{"compound": "CoNi5Rh4", "space_group": "No. 12", "method": "HSEsol", "DOS near EF (about ±0.2 eV) [states/eV per atom]": 0.379, "spin polarisation of the electronic states near the Fermi level [%]": -29.05, "largest local magnetic moment (spin contribution) [μ_B]": 2.406}
{"compound": "LaIr", "space_group": "P63/mmc", "method": "PBEsol", "DOS near EF (about ±0.2 eV) [states/eV per atom]": 0.354, "mean Fermi speed [10⁵ m/s]": 5.021}